{"formula": "AlB3N3Sb", "sg": "R3m", "xc": "PBEsol", "near-Fermi-level density of states (DOS, window half-width ≈ 0.2 eV) [states/eV per atom]": 0.125}
{"formula": "SeTi3", "sg": "Cmcm", "xc": "HSE06", "near-Fermi-level density of states (DOS, window half-width ≈ 0.2 eV) [states/eV per atom]": 0.376}
{"formula": "La2MgNY", "sg": "P4/mmm", "case": "on the lattice of MgLa2InN", "xc": "PBEsol", "near-Fermi-level density of states (DOS, window half-width ≈ 0.2 eV) [states/eV per atom]": 1.092}
{"formula": "AuPd2Pt", "sg": "P4/mmm", "xc": "r2SCAN", "near-Fermi-level density of states (DOS, window half-width ≈ 0.2 eV) [states/eV per atom]": 1.470, "mean magnitude of the group velocity on the Fermi surface [10⁵ m/s]": 2.697}
{"formula": "TaMoN2", "sg": "Pmm2", "xc": "optPBE-vdW", "near-Fermi-level density of states (DOS, window half-width ≈ 0.2 eV) [states/eV per atom]": 0.407, "mean magnitude of the group velocity on the Fermi surface [10⁵ m/s]": 4.239, "free-carrier plasma energy averaged over all directions [eV]": 4.537, "(ρλ)_avg over directions [10⁻¹⁶ Ω m²]": 11.61}
{"formula": "GaIr2Ti", "sg": "I4/mmm", "xc": "vdW-DF", "near-Fermi-level density of states (DOS, window half-width ≈ 0.2 eV) [states/eV per atom]": 0.257, "mean magnitude of the group velocity on the Fermi surface [10⁵ m/s]": 7.204}
{"formula": "Ga4AlN4As", "sg": "I-4m2", "case": "at 5 GPa", "xc": "r2SCAN", "near-Fermi-level density of states (DOS, window half-width ≈ 0.2 eV) [states/eV per atom]": 0.067}
{"formula": "Al2CuNi2", "sg": "P3m1", "xc": "r2SCAN", "near-Fermi-level density of states (DOS, window half-width ≈ 0.2 eV) [states/eV per atom]": 0.542, "free-carrier plasma energy averaged over all directions [eV]": 6.198, "intraband plasma energy for polarisation parallel to the basal plane [eV]": 6.803, "unscreened plasma frequency along c [eV]": 4.764, "(ρλ)_avg over directions [10⁻¹⁶ Ω m²]": 8.118, "resistivity–mean free path product in the basal plane [10⁻¹⁶ Ω m²]": 7.132}
{"formula": "Sc2Ti3Ir", "sg": "R-3m", "xc": "revTPSS", "near-Fermi-level density of states (DOS, window half-width ≈ 0.2 eV) [states/eV per atom]": 1.581, "spin polarisation of the electronic states near the Fermi level [%]": 5.06, "maximum site-projected spin moment [Bohr magnetons]": 0.494}
{"formula": "CaPdSn", "sg": "P4/nmm", "case": "on the lattice of CaNiSn", "xc": "HSE06", "near-Fermi-level density of states (DOS, window half-width ≈ 0.2 eV) [states/eV per atom]": 0.458}
{"formula": "NiPdSn4", "sg": "R-3m", "xc": "HSE06", "near-Fermi-level density of states (DOS, window half-width ≈ 0.2 eV) [states/eV per atom]": 0.314}
{"formula": "CCu2LaRu2", "sg": "P4/mmm", "xc": "r²SCAN+SOC", "near-Fermi-level density of states (DOS, window half-width ≈ 0.2 eV) [states/eV per atom]": 0.771}